Calculated properties

formula	case	theory	remark	result
free-standing ZrO2 slab (parent phase: polar orthorhombic Pca21, orientation: (111), cation layers: 6)	polar axis c, 1 × (OH⁻ on +P face, H⁺ on −P face) per 46 Å² cell, 2 Gd on Zr sites and 1 O vacancy per cell, dopants in the central cation layers	PBEsol on r2SCAN+rVV10 geometries	not checked against measurements; the doped film is only metastable	dopant solution energy (bixbyite Gd2O3 consumed, monoclinic ZrO2 formed) 0.115 eV per Gd
a free-standing (110) film of 6 cation layers cut from rutile (P42/mnm) TiO2	2×1 cell, bare, doped with 2 Gd for Ti and 1 O vacancy per 38 Å² cell, dopants in the second cation layer	PBEsol on r2SCAN+rVV10 geometries	not checked against measurements	solution energy (taking up bixbyite Gd2O3 and giving off rutile TiO2) 0.367 eV per Gd; change in the vacuum level difference across the slab relative to the undoped slab (surface closer to the dopants minus surface farther away) 0.30 eV